TASK gives GaF₃ (R3̄m, #166) an electron band mass of 0.45 m_e.

r2SCAN+rVV10 predicts that Cs₂CuMnCl₆ (I4/mmm, #139) has a largest on-site spin moment of 4.238 μB.

DFT-HSE06 gives La₄Pd₄Zn₃Sn (Pm, #6) an E_form of -0.87 eV per atom.

PET-OMAD-S+D3(BJ) (machine-learned potential) gives In₄GaN₅ (Imm2, #44) a Debye temperature from elastic wave velocities of 390.4 K.